DFT results

## ZnCaBaP2 [Cmc2_1], point defect Li_{Ca}, Δμ at the growth limit of lowest defect ΔHf
r²SCAN+rVV10 with HSE06 band edges results
E_f(q = +1, EF = E_VBM): 1.90 eV
E_f(q = 0, EF = E_VBM): 1.11 eV
E_f(q = -1, EF = E_VBM): 1.14 eV

## rhombohedral tetraaluminium tricarbide, point defect Al_{i}
r²SCAN with HSE06 band edges results
remark: further charges may be stable
emission FWHM at room temperature for electron capture in charge state +3: 0.40 eV

## Rh6LaGe4 [P-6m2], (10-10) slab, terminated by a half layer of La over 2 Rh
r2SCAN results
work function: 3.13 eV

## GaLa2N3 [C2/c], point defect N_{i}
r²SCAN with HSE06 band edges results
remark: further charges may be stable
charge-state transition level (3+/+) referenced to the VBM: 0.97 eV
charge-state transition level (3+/+) under the CBM: 1.66 eV
charge-state transition level (+/-) referenced to the VBM: 1.06 eV
charge-state transition level (+/-) under the CBM: 1.57 eV
charge-state transition level (-/3-) referenced to the VBM: 2.41 eV
charge-state transition level (-/3-) under the CBM: 0.21 eV

## barium fluosilicate (BaSiF6) [R-3m], point defect F_{i}, Δμ at the growth limit of lowest defect ΔHf
r²SCAN with HSE06 band edges results
formation energy (EF = Eg/2): 0.91 eV

## Pt3Si [C2/m], (001) surface, ending in half a plane of Pt over Pt
r2SCAN results
directionally averaged tensile surface stress: 2.0 N/m

## AlRhRuZr [F-43m], (1 1 1) slab, terminated by Rh over Al and, on the other side, terminated by Zr over Ru
r2SCAN results
mean surface energy γ: 2.71 J m-2
mean surface stress (fxx + fyy)/2 (tension positive): 3.4 N/m

## diamond cubic elemental silicon, Ge_{Si}–Fe_{i} pair
r2SCAN results
charge-state transition level (+/0) referenced to the VBM: 0.16 eV